Computed values

When Ni at the Rh(111)/β-Si3N4(0001) coincidence interface (one solute atom per 1.56 nm², matched at 25:3 surface cells, rotated by 30°, Si3N4 strained by 2% and 2%) is calculated with RPBE (remark: not checked against measurements; an idealized interface, with no sites tried inside the Si3N4), the lowest segregation energy, referenced to a substitutional site in bulk Rh (negative values favour segregation) is -0.30 eV. We ran rev-vdW-DF2 on the reaction Ni(CH3N(CH3)CH2C(CH3)O)(dmap)* → Ni(dmap)* + CH3N(CH3)CH2C(CH3)O* on Si-terminated NiSi2(111) (dmap: 1-dimethylamino-2-propoxide) (remark: this method missed its lab check) and found that its reaction barrier measured from the adsorbed reactant is 0.37 eV. We ran r²SCAN+rVV10 on a full inhibitor layer of (tert-butyl)(dimethylamino)dimethylsilane (bound by SiMe2(tBu)(NMe2) + H* → SiC6H15* + C2H7N) on amorphous Al2O3 with 7.2 OH per nm² (1.11 nm² cell, 1.8 molecules per nm²) (remark: one patch of a glass that a learned potential made; the slab has a lower form; this layer may not form) and found that its diameter of the largest gap after removing the most weakly bound molecule is 7.0 angstrom, its van der Waals footprint of the molecules as a fraction of the surface area is 0.76, its diameter of the largest opening between the molecules is 3.3 angstrom and its average adsorbate height above the surface (to the top atom of each molecule) is 4.1 angstrom. When atomic N on the Ru(0001) surface (1.7 N atoms/nm², most stable site) is calculated with rev-vdW-DF2, the height of the nitrogen atom over the uppermost atoms of the pristine surface is 1.06 angstrom, the distance from the nitrogen atom to its nearest ruthenium neighbor is 1.92 angstrom and the q_Bader(N) is -0.83 e. We ran HSE06 + Boltzmann transport with a constant mean free path on Ni2VAl in Fm-3m (r2SCAN structure) (remark: the same calculation in r2SCAN missed its lab check; the lattice has imaginary phonons at 295 K in one or more functionals) and found that its ordinary Hall effect (OHE) coefficient at 295 K (weak field, negative for electrons) is 2.79 ×10⁻¹⁰ m³/C. When [Sc(HO2)2(H2O)4]⁺(aq) (distorted dodecahedral, singlet, ligand bound by 2 O and 2 OH, protonated at coordinated O ×2; ligand, in any protonation state: peroxide) is calculated with B3LYP-D4/C-PCM with no outer waters, the Sc–O(ligand) bond length is 2.031 angstrom, the shortest bond length from Sc to the ligand's OH is 2.239 Å, the longest bond length from Sc to the ligand's OH is 2.257 Å, the shortest Sc–Ow bond distance is 2.255 angstrom and the longest Sc–OH2 bond length is 2.267 angstrom. We ran RPBE//r²SCAN+rVV10 on the reaction SiH3(g) + Cl* → SiH3Cl(g) (abstraction by a radical) at a surface Si atom on Cl-terminated Si(001)-(2×1) (2.36 nm² cell) (remark: r2SCAN+rVV10 missed its lab check on barriers; a barrierless path may exist) and found that its barrier height referenced to the adsorbed state is 0.14 eV, its transition state energy with respect to the isolated reactants is 0.20 eV, its reverse reaction barrier relative to the adsorbed product state is 0.78 eV and its maximum uphill energy along the full pathway through desorption, from any state to any later one is 0.20 eV. When ZrO2 (polar orthorhombic Pca2₁) doped with Cr on 12.5% of the cation sublattice and charge-balanced by vacancies on 3.12% of O sites (stress-free, one quasi-random Zr28Cr4O62 cell) is calculated with PBEsol (remark: not checked against measurements), the ⟨ε∞⟩ is 5.76. When Ce-alloyed polar Pca2₁ HfO2 with Ce on 6.25% of cation sites ((111) film at -3% biaxial strain, one quasi-random Hf30Ce2O64 cell, single domain, axis 1 the long one and 3 along the polarization as counted from fluorite) is calculated with LDA (remark: not checked against measurements), the d33,eff of a clamped film along the film normal is -3.51 pm/V. When the reaction N-H* + Ru(EtCp)2 → N-Ru(EtCp)* + EtCpH (Ru(EtCp)2 = bis(ethylcyclopentadienyl)ruthenium) at a full inhibitor layer of butylamine (bound by BuNH2 → C4H11N*; 1.7 per nm²), less one molecule per cell, on amorphous Si3N4 with 4.3×10¹⁴ cm⁻² NH2 and 4.3×10¹⁴ cm⁻² NH (1.16 nm² cell) is calculated with ωB97M-V//r²SCAN+rVV10 (remark: not checked against measurements; an unconfirmed saddle; its edge-sharing tetrahedra may be unusually reactive; one patch of a glass that a learned potential made; the slab has a lower form), the TS energy relative to separated reactants is 1.95 eV, the surface reaction barrier starting from the adsorbed state is 3.14 eV and the shift of the transition-state energy by the inhibitor, inhibited less uninhibited surface, each at its best site is -0.04 eV. We ran r²SCAN+rVV10 on an inhibitor layer of octylphosphonic acid (bound by OctPO3H2 → PC8H18O3* + ½ H2) on Cu (111), bare (1.48 nm² cell, 0.7 molecules per nm²) and found that its mean O-Cu bond length to the surface is 2.07 angstrom, its average total Bader charge of the largest chemisorbed fragment of a molecule is -0.74 e and its dipole moment change per cell with respect to the uninhibited surface (positive end outward = positive) is 0.50 e Å. When the gas-phase dissociative ionization e⁻ + SiH2(NMe3) → SiH(NMe3)⁺ + H + 2 e⁻ is calculated with ωB97M-V//ωB97X-D3(BJ) (remark: not checked against measurements), the 0 K thermochemical limit for the reaction is 9.16 eV.